{"formula": "cubic AlF3", "case": "-2% biaxial strain in the (001) plane", "xc": "DFT-PBEsol", "density ρ [g cm⁻³]": 3.029, "nearest-neighbor distance averaged over all atoms [angstrom]": 1.788, "minimum distance from F to its nearest neighbors [angstrom]": 1.777, "largest F–ligand distance in the first coordination shell [angstrom]": 1.823, "lattice strain Δd/d0 of the (001) planes [%]": 0.512, "observed": "unstrained AlF3 (R-3c): density = 3.07 g/cm³ (288 to 298 K)"}
{"formula": "W2GeSiO8", "sg": "P3m1, #156", "xc": "DFT-PBEsol", "density ρ [g cm⁻³]": 3.783, "nearest-neighbor distance averaged over all atoms [angstrom]": 1.732, "unit-cell edge length a [angstrom]": 5.460, "cell parameter along the c axis [angstrom]": 10.14, "mean distance between the tungsten site and the 4 closest atoms [angstrom]": 1.857}
{"formula": "BiSb3S6", "sg": "R3m", "xc": "PBE+D3(BJ)", "density ρ [g cm⁻³]": 5.292, "nearest-neighbor distance averaged over all atoms [angstrom]": 2.720, "unit-cell edge length a [angstrom]": 3.912, "cell parameter along the c axis [angstrom]": 54.46, "average distance from the S site to the atoms in its nearest-neighbour shell [angstrom]": 2.787}
{"formula": "Li2SbVO6", "sg": "R-3, #148", "xc": "DFT-PBEsol", "density ρ [g cm⁻³]": 4.801, "nearest-neighbor distance averaged over all atoms [angstrom]": 1.896, "unit-cell edge length a [angstrom]": 5.007, "cell parameter along the c axis [angstrom]": 13.51, "mean distance between the vanadium site and the 6 closest atoms [angstrom]": 1.872}
{"formula": "Ga2O3", "sg": "R3m, #160", "xc": "DFT-PBEsol", "density ρ [g cm⁻³]": 6.056, "nearest-neighbor distance averaged over all atoms [angstrom]": 1.946, "unit-cell edge length a [angstrom]": 3.153, "cell parameter along the c axis [angstrom]": 17.91, "average distance from the Ga site to the atoms in its nearest-neighbour shell [angstrom]": 1.988, "observed": "Ga2O3 (α, R-3c): density = 6.46 g/cm³"}
{"formula": "W2V2S7Te", "sg": "P3m1, #156", "xc": "PBE+D3(BJ)", "density ρ [g cm⁻³]": 6.432, "nearest-neighbor distance averaged over all atoms [angstrom]": 2.407, "unit-cell edge length a [angstrom]": 3.194, "cell parameter along the c axis [angstrom]": 24.01, "average distance from the W site to the atoms in its nearest-neighbour shell [angstrom]": 2.406}
{"formula": "HgZnSe2", "sg": "P3m1", "xc": "DFT-PBE", "density ρ [g cm⁻³]": 6.497, "nearest-neighbor distance averaged over all atoms [angstrom]": 2.549, "unit-cell edge length a [angstrom]": 4.227, "cell parameter along the c axis [angstrom]": 7.001, "mean distance between the selenium site and the 4 closest atoms [angstrom]": 2.605}
{"formula": "Ga8P5As2Sb", "sg": "R3m, #160", "xc": "DFT-PBEsol", "density ρ [g cm⁻³]": 4.708, "nearest-neighbor distance averaged over all atoms [angstrom]": 2.381, "unit-cell edge length a [angstrom]": 3.942, "cell parameter along the c axis [angstrom]": 77.39, "mean distance between the gallium site and the 4 closest atoms [angstrom]": 2.417}